Computed values

r2SCAN gives Cd(SCN)2 [P21/c] a magnetic moment of 0.00 μB per atom.